Na3InP2O8 (space group C2/m), neutral Na vacancy (6-fold site), 42-atom cell, from the pure elements by HSE06 (remark: doubtful: it includes the strain energy of another functional's geometry) => defect formation enthalpy ΔHf 5.67 eV
CuInS2 (space group R3m) by HSE06 => computed highest occupied to lowest unoccupied eigenvalue gap 0.066 eV